Crystal & Space group & Theory & Result \\
\hline
SrMg₃TiN₄ & Cm & r2SCAN shifted to the HSE06 gap & refractive index nb at 589 nm 2.38; n(589 nm, E ⊥ ab) 2.44; refractive index for 589 nm light polarised parallel to the a-axis 2.51 \\
Cs₂TlSbCl₆ & Fm3̄m & r2SCAN+rVV10 & formation energy per atom -1.64 eV atom⁻¹ \\
K₃SrF₇ & Cm & r2SCAN & net spin moment 0.00 Bohr magnetons per atom \\
ZrFeIr & Imma & r2SCAN & largest sphere-integrated spin magnetisation 2.79 Bohr magnetons; min E(other magnetic orders) − min E(altermagnetic orders) -142 meV per magnetic atom \\